hexagonal BN, B–N complex (B_N–N_B), at the measured lattice, charge -1, spin 1/2, about C1 symmetry, nucleus: B with 2 N at 1.44 to 1.49 Å and 1 B at 1.60 Å, with the most spin; HSE06 hybrid DFT (remark: this charge is never the stable one); nuclear quadrupole coupling constant of ¹¹B: 2.74 MHz; quadrupolar asymmetry parameter η_Q: 0.79; spin density integrated over the atom's Voronoi cell: 0.294 electrons; N_s↑ − N_s↓ in the atom's PAW sphere: 0.007 electrons; p-orbital spin population in the atom's PAW sphere: 0.140 electrons